* H4HfSe2Zr (space group Pm): DFT-PBEsol energy of mixing ΔE_mix (reference states: HfSeH2 and ZrSeH2, both in space group R3m) -0.699 meV per atom